First-principles data

crystal  case  theory  remark  log10 uptake rate on W(110) minus log10 uptake rate on ZrO2 at 150 °C
bare W(110) vs. hydroxylated m-ZrO2(-111), σ(μ-OH) = 4.5 nm⁻²  initial uptake of tetrakis(dimethylamido)hafnium after the inhibitor trimethoxy(propyl)silane (100 Pa; a layer with a one-molecule gap in each cell wherever it stays), precursor at 10 Pa  transition-state theory on rev-vdW-DF2//r2SCAN+rVV10 (no better than guessing on published processes)  this method missed its lab check on sticking probabilities; first steps on ideal surfaces, not a film's selectivity; this approach missed its lab check on selectivity; uptake on ZrO2 may be too low  0.0